First-principles data

| Crystal | Space group | System | Functional | Remark | Result |
|---|---|---|---|---|---|
| (101) surface of α-cristobalite SiO2 with 4.9 Q³ silanols/nm² | - | band of the skeletal bend at CH bonded to two C and Hf (the lower in wavenumber of 2 such; 2 modes per cell) at the reacting site after the step O-H* + Hf(MeCp)2Me(OMe) → O-Hf(MeCp)2(OMe)* + CH4, simulation cell of 1.6 nm² | DFT-PBEsol | not checked against measurements; the product may have lower forms; rough, from few k-points | IR band intensity per simulation cell (sum over both field directions parallel to the surface) 4.5 km/mol |
| gas-phase dissociative ionization e⁻ + InMe(NEtMe) → InMe⁺ + NEtMe + 2 e⁻ | - | - | B2GP-PLYP-D3(BJ)//ωB97X-D3(BJ) | not checked against measurements | 0 K thermochemical limit for the reaction 8.39 eV |
| (010) 180° domain wall in orthorhombic Pca21 Hf0.5Zr0.5O2 | - | with the tetragonal pattern kept and the polar layers shifted by half a cell, cations ordered in planes that alternate along c | LDA on r2SCAN+rVV10 geometries | not checked against measurements | areal energy density of the domain wall 344.2 mJ/m²; barrier for the whole wall to move one step, with oxygen staying in its cation tetrahedron 97.4 mJ/m² |
| freestanding Hf0.5Zr0.5O2 membrane with (001) faces and 4 cation layers, derived from the monoclinic P21/c polymorph | - | Hf and Zr ordered in alternating planes, 2 × (O → 2 F) per face per 27 Å² surface cell | r2SCAN+rVV10 | not checked against measurements | distance between cation planes 1 and 2, counting from the side with the higher vacuum potential 2.640 Å; distance between cation planes 2 and 3, counting from the side with the higher vacuum potential 2.603 Å; distance between cation planes 3 and 4, counting from the side with the higher vacuum potential 2.644 Å |
| wurtzite aluminum nitride | - | N vacancy, μ_tot(q = +1) = 0 μB, μ_tot(q = 0) = 1 μB | DFT-r2SCAN | this method missed its lab check | E(0/+) - E_VBM 3.61 eV; donor ionization energy (0/+) 1.29 eV |
| Mo(110) (clean surface) | - | surface Mo atom (bonded to 10 Mo, and to 2 C of the adsorbate; level with the adsorbate-free surface's top heavy atom) beside the adsorbed product of the step Mo(CO)6 → Mo(CO)5* + CO*, adsorbed at a surface density of 0.89 × 10¹⁴ per cm² | r2SCAN on r2SCAN+rVV10 geometries | the product may have lower forms | initial-state Bader charge of Mo (no core hole) 0.38 e; final-state partial charge on Mo from Bader analysis, including the charge of the core hole -0.09 e |
| organosilicate glass (SiCOH) with CH3/Si = 2/3 (Si27C18O45H54 model) | - | one triplet O2 molecule, closest guest–host pair O···H at 2.31 Å, in one cell's bottleneck centred 1.9 Å from the nearest atom of the glass without the guest | transition-state theory on r2SCAN+rVV10 | not checked against measurements; the glass is a bond-switching model; the search can miss sites where the gas takes an electron or reacts; the gas only turns or shifts at the saddle; the top is approximate, as no saddle converged; uncertain by an order of magnitude or more; a real film may be far more permeable | log10 permeability coefficient (mol m⁻¹ s⁻¹ Pa⁻¹) for that cell at 25 °C, dilute gas -16.3; log10 permeability coefficient (mol m⁻¹ s⁻¹ Pa⁻¹) for that cell at 200 °C, dilute gas -15.6; log10 permeability coefficient (mol m⁻¹ s⁻¹ Pa⁻¹) for that cell at 400 °C, dilute gas -15.1 |
| 4H-silicon carbide | - | defect pair of a C self-interstitial and P at the Si position, 4H polytype, charge -1, on the Si site with 4 C at 1.89 to 1.90 Å, atom: P with 4 C at 1.62 to 1.83 Å, part of the defect | DFT-r2SCAN | - | ground-state partial charge on phosphorus from Bader analysis 2.46 e |
| *AlBrI2 → *AlBrI + *I on Al3Ti(110) (Al-terminated) | - | - | harmonic transition-state theory on rev-vdW-DF2 | this method missed its lab check on barriers | base-10 logarithm of the forward reaction rate constant in s⁻¹ at 200 °C 12.1; base-10 logarithm of the forward reaction rate constant in s⁻¹ at 300 °C 12.2; base-10 logarithm of the forward reaction rate constant in s⁻¹ at 400 °C 12.2; common logarithm of the rate constant of the back reaction in s⁻¹ per site, at 300 °C and unit coverages 11.9; log10 of the reaction probability per gas-surface collision at 300 °C 0.0 |
| capacitor at V = 0 (film: wurtzite AlN (0001), both electrodes: HfN (111) with Hf termination) | - | 8 cation planes thick, rock-salt HfN strained to fit the film, abrupt single-domain model, at the interface that the polarization points toward | r2SCAN+rVV10 | not checked against measurements | distance along the interface normal from the film's last cations to the 1st electrode layer 2.40 Å; electrode rumpling (first atomic layer) 0.00 Å; net charge of the nearer electrode half by Bader partitioning, normalised to interface area 3.40 e/nm²; average atoms-in-molecules (AIM) charge q(N) of the film's outermost nitrogen -2.42 e; signed distance from the film's outermost cation plane to its outermost nitrogen atom (outward positive) -0.63 Å |
| a shorted capacitor of polar (Pca21) ZrO2 (001) between Ta-ended TaN(111) electrodes | - | 8 cation planes thick, rock-salt TaN strained to fit the film, abrupt single-domain model, polarization counted from cubic fluorite, at the interface that the polarization points toward | r2SCAN+rVV10 | not checked against measurements; an electrode reconstructed | distance along the interface normal from the film's last cations to the 1st electrode layer 2.54 Å; electrode rumpling (first atomic layer) 0.41 Å; net charge of the nearer electrode half by Bader partitioning, normalised to interface area 1.63 e/nm²; average atoms-in-molecules (AIM) charge q(O) of the film's outermost oxygen -1.33 e; signed distance from the film's outermost cation plane to its outermost oxygen atom (outward positive) 1.16 Å |
| a-InGaZnO4 | - | Zn atom (bonded to 4 O; 3.51 Å from the defect) at interstitial H (charge +1; as a hydroxyl; nearest metals Zn at 2.4 Å, In at 2.7 Å, In at 2.9 Å, Zn at 2.9 Å and In at 2.9 Å) | DFT-r2SCAN | not checked against measurements; a learned potential made the glass; includes a lasting rearrangement of the glass; without the cell's charged background, about 0.2 eV higher per unit of positive charge; with the core hole its sign may differ | initial-state Zn 1s core-level binding energy shift relative to the Zn average in the defect-free film 0.03 eV; Zn 1s binding energy shift in the initial-state approximation, relative to the same atom without the defect 0.09 eV |
| amorphous In-Ga-O with In:Ga = 1:1 | - | O atom (bonded to 3 In and 1 Ga; 3.89 Å from the defect) at an O vacancy holding one H (charge +1; as H on metal; the missing O was bonded to 1 In and 3 Ga; nearest metals Ga at 1.8 Å, In at 2.0 Å, Ga at 2.5 Å, Ga at 2.7 Å and Ga at 3.0 Å) | DFT-r2SCAN | such values missed their lab check; a learned potential made the glass | nuclear quadrupole coupling constant C_Q of ¹⁷O 3.10 MHz; quadrupolar asymmetry 0.48 |
| cadmium telluride (CdTe) | F-43m | Ag_Cd at the (111) intrinsic stacking fault, charge state -1 | DFT-r2SCAN | - | Bader charge of Ag at the site nearest the fault plane 0.16 e; nearest-neighbour distance of Ag at the site closest to the fault plane 2.795 Å; net atomic charge of Ag from Bader analysis, far from the fault 0.16 e; nearest-neighbor distance of Ag far from the fault 2.791 Å |
| V_O in a-In-Ga-Zn-O (In:Ga:Zn = 1:3:2) | - | S7 (168-atom structural model) | DFT-r2SCAN | a learned potential made the glass; not checked against measurements | mean relative energy of all O-site configurations, each locally relaxed only, vs. the lowest-energy structure found, charge +2 1.56 eV; standard deviation of the energy over all O sites at charge +2, each only locally relaxed 0.68 eV |
| AlAg2Li | Fm-3m | r2SCAN-optimized geometry | r2SCAN + Boltzmann transport with a constant mean free path | not checked against measurements | [ρ(B) − ρ(0)]/ρ(0) (orbital, B ⊥ J, mean of three axes, Bλ = 100 T nm) 0.53 %; [ρ(B) − ρ(0)]/ρ(0) (orbital, B ⊥ J, mean of three axes, Bλ = 1000 T nm) 18 %; orbital Δρ/ρ (B ∥ I, three-axis average, Bℓ = 100 T nm) 0.20 %; orbital Δρ/ρ (B ∥ I, three-axis average, Bℓ = 1000 T nm) 8.0 % |
| clean (10-10) surface of wurtzite ZnO | - | surface Zn atom (bonded to 3 O, and to Cl of the adsorbate; level with the adsorbate-free surface's top heavy atom; one of 4 alike) beside the adsorbed product of the step HfCl4 → HfCl3* + Cl*, adsorbed at a surface density of 0.75 × 10¹⁴ per cm² | r2SCAN ΔSCF on r2SCAN+rVV10 geometries | its lab check passed, but had no case like this; the product may have lower forms | Zn 2p3/2 binding energy shift relative to the substrate peak 0.41 eV; Zn 2p3/2 core-level shift excluding final-state screening, relative to the same line of the substrate 0.37 eV; Zn 2p3/2 XPS shift due to final-state effects, measured from the substrate's own peak 0.04 eV |
| 0.25 ML O(hcp)/Ru(0001)-(2×2) | - | Si atom (bonded to 3 Cl and Si, and to O and Ru of the surface) of intact adsorbed Si2Cl6, adsorbed at a surface density of 0.99 × 10¹⁴ per cm² | r2SCAN+rVV10 | at best metastable, as a reacted form is lower | distance from Si to its nearest bonded Cl neighbour 2.08 Å; max. Si-Cl bond distance 2.39 Å; r(Si-Si) 2.48 Å; bond length between adsorbate Si and surface O 1.78 Å; bond length between adsorbate Si and surface Ru 2.49 Å; z coordinate relative to the highest non-hydrogen atom of the slab without adsorbate 1.3 Å |
| amorphous In-Zn-O with In:Zn = 1:1 | - | In atom (with a share of the trapped electrons; neighbours O at 2.12, 2.13, 2.17, 2.23 and 2.28 Å; nearest metal Zn at 2.82 Å; 2.1 Å from the defect) at an O vacancy (charge 0; the missing O was bonded to 3 In and 1 Zn; nearest metals Zn at 1.9 Å, In at 2.1 Å, In at 2.2 Å, In at 2.7 Å and Zn at 3.3 Å) | DFT-r2SCAN | not checked against measurements; a learned potential made the glass; the structure isn't a minimum in HSE06; it may ionize in a larger cell; with the core hole its sign may differ | initial-state In 1s core-level binding energy shift relative to the In average in the defect-free film 0.34 eV; In 1s binding energy shift in the initial-state approximation, relative to the same atom without the defect 0.29 eV |
| breakdown of surface-bound SiH2N(CH3)2 to adsorbed N(CH3)2 and SiH2 fragments on (010)-oriented ScSi (Sc/Si surface termination, unit cell edges c < a < b) | - | - | r2SCAN+rVV10//rev-vdW-DF2 | not checked against measurements; the program warned about an electronic state | energy change of the surface reaction, each species adsorbed on its own -0.17 eV |
| silicon-I | - | defect pair of C in an interstitial position and Al at a substitutional site, charge 0, spin 1/2, about C2v symmetry, nucleus: Si with 4 Si at 2.33 to 2.36 Å, 3.24 Å from the atom with the most spin, mean of 4 alike | r2SCAN on HSE06 geometries | - | ∫(ρ↑ − ρ↓) dV over the atom's Voronoi cell 0.035 electrons |
| gas-phase dipolar dissociation e⁻ + Rh(C2H4)(CO) → Rh(C2H4)⁻ + CO⁺ + e⁻ | - | - | CCSD(T)//ωB97X-D3(BJ) | not checked against measurements | 0 K thermochemical limit for the reaction 15.15 eV |
| amorphous Ga2O3 | - | Ga atom (neighbours O at 1.77, 1.82, 1.85 and 1.88 Å; nearest metal Ga at 2.75 Å; 4.29 Å from the defect) at an O vacancy holding one H (charge 0; as H on metal; the missing O was bonded to 3 Ga; nearest metals Ga at 1.8 Å, Ga at 1.9 Å, Ga at 2.1 Å, Ga at 3.1 Å and Ga at 3.3 Å) | DFT-r2SCAN | a learned potential made the glass; this form is never the stable one in HSE06 | s-projected atomic spin population (PAW sphere) 0.003 electrons; spin-up minus spin-down p occupancy of the atom's PAW sphere 0.000 electrons; atomic d spin population ρ_d within the PAW radius 0.003 electrons |
| SnCl3 + CH3Cl abstraction channel of the gas-phase SnCl4 + CH3 reaction | - | - | transition-state theory with Eckart tunneling on ωB97M-V//ωB97X-D3(BJ) | - | log₁₀ of the rate coefficient in cm³ molecule⁻¹ s⁻¹ at 100 °C in the high-pressure limit -19.6; log₁₀ of the rate coefficient in cm³ molecule⁻¹ s⁻¹ at 200 °C in the high-pressure limit -18.0; log₁₀ of the rate coefficient in cm³ molecule⁻¹ s⁻¹ at 300 °C in the high-pressure limit -17.0; log₁₀ of the rate coefficient in cm³ molecule⁻¹ s⁻¹ at 400 °C in the high-pressure limit -16.3 |
| zinc-blende gallium phosphide | F-43m | H at the P position, q = +2, H relaxed off-site, no electron–phonon scattering | PBEsol (partly with r2SCAN force constants) + T-matrix and Boltzmann transport | the same calculation in r2SCAN missed its lab check on dopants that give free carriers; the defect's scattering is probably a little low; rough, as an atom is too loosely held to be harmonic | κ_L at 300 K with 1 × 10¹⁷ defects/cm³ 94.0 W/m·K; 300 K lattice thermal conductivity at a defect density of 1E18 cm-3 78.4 W/m·K; phonon thermal conductivity at 300 K and a defect density of 1 × 10¹⁹ cm⁻³ 46.5 W/m·K; phonon thermal conductivity at 300 K and a defect density of 1 × 10²⁰ cm⁻³ 20.1 W/m·K |
| gaseous HfCl⁺ | - | singlet, cation of: hafnium monochloride | ωB97M-V//ωB97X-D3(BJ) | spin-contaminated | ΔE_elec(triplet − singlet) 0.36 eV |
| monoclinic hafnium oxide | P2_1/c | S at the O position, threefold O site, neutral, S relaxed off the site | DFT-PBEsol | - | on-site spring constant k_min of sulfur in the most compliant direction 6.9 eV/Å²; middle eigenvalue of the on-site force-constant matrix of S 11.8 eV/Å²; on-site IFC of S (stiffest axis) 30.0 eV/Å² |
| cubic scandium oxide | Ia-3 | O vacancy, charge-state-specific ground-state geometry | DFT-r2SCAN | the supercell may bias an open shell's anisotropy; not checked against measurements | lowest (most negative or least positive) strain derivative of the formation energy among defect orientations, (001) biaxial tension, charge state +1, Fermi level at the valence band maximum -12 meV/%; largest (most positive) strain derivative of the formation energy among defect orientations, (001) biaxial tension, charge state +1, Fermi level at the valence band maximum -7 meV/%; dE_f/dε for uniaxial stress ∥ [110] (ε > 0 in tension, q = +1, E_F = E_VBM, min. over orientations) -21 meV/%; maximum strain derivative of the defect formation energy over orientations, uniaxial tension along [110], charge state +1, Fermi level at the VBM 13 meV/% |
| a Si dangling bond (backed by three O) near the interface of SiO2 on Si0.5Ge0.5(001) strained to Si | - | 3.6 Å into the amorphous SiO2 from interface 2, total charge 0, reaction: Si• + H2O → Si-OH + H | HISS + transition-state theory with a kT/h prefactor | one path at one site in one model; an end point may not be fully relaxed; more than one step, with one saddle converged; the path dips below its end; not checked against measurements | log10(k_rev/s⁻¹) with zero-point energy correction at 125 °C 0.2; log10(k_rev/s⁻¹) with zero-point energy correction at 400 °C 5.6 |
| gaseous HOBr | - | name: hypobromous acid | binary-encounter-Bethe (BEB) theory on Hartree-Fock orbitals with an ωB97M-V threshold | not checked against measurements | peak electron-impact TICS 5.63 Å²; electron energy E_max at peak ionization cross section 75 eV |
| the aqueous reaction H2O + Ge(OH)(GeH3)2(SiH3) → Ge(OH)2(GeH3)2 + SiH4 | - | undissociated molecules at 1 mol/L in pure water, no explicit solvent | DLPNO-CCSD(T)/CBS//B3LYP-D4 plus ωB97M-V/SMD solvation | checked against only a few measurements | reaction free energy at 25 °C -21.5 kJ/mol |
| perovskite CaTiO3 with 1 Ga for Ti and 1 F for O in 8 formula units | - | lowest arrangement found, stress-free, space group P1, pseudocubic axes a ≤ b ≤ c | DFT-PBEsol | not checked against measurements; functionals disagree on how polar it is; includes local shifts around the defects | mean Ti polar displacement along the a axis 0.011 Å; mean Ti polar displacement ⟨u_b⟩ 0.013 Å; c component of the average Ti polar displacement 0.065 Å |